Calculated properties

Compound & System & Functional & Remark & d$_{TS}$(Al-C), breaking bond [Å] & ν$_{imag}$ of the transition state (magnitude, slab frozen) [cm^-1] & q$_{Bader}$(ads) at the TS [e] & ΔE$_{ZPE}$‡ for the forward reaction [eV] \\
\hline
reaction Al(acac)(CH3)* → Al(acac)* + CH3* on Al/Co-terminated CoAl(110) & acac: acetylacetonate & rev-vdW-DF2 & - & 2.37 & 85 & 0.60 & 0.02 \\
reaction Al(CH2CHCH2)(N(CH3)2)* → Al(N(CH3)2)* + CH2CHCH2* on Al/Ir-terminated IrAl(110) & - & rev-vdW-DF2 & - & 3.01 & 59 & 0.55 & -0.04 \\
decomposition of surface-bound Al(CH$_{3}$)F$_{2}$ to surface-bound AlF$_{2}$ and CH$_{3}$ on aluminum-terminated RuAl(100) & - & rev-vdW-DF2 & - & 3.11 & 82 & -1.54 & -0.02 \\
Al(CH$_{3}$)$_{3}$* → Al(CH$_{3}$)$_{2}$* + CH$_{3}$* on Al/Sc-terminated Al$_{3}$Sc(111) with 10.3 Sc/nm² preadsorbed & 1.16 nm² surface supercell & rev-vdW-DF2 & the barrier may be too high, as the path starts above the reactants' lowest state & 2.45 & 115 & -1.75 & -0.06 \\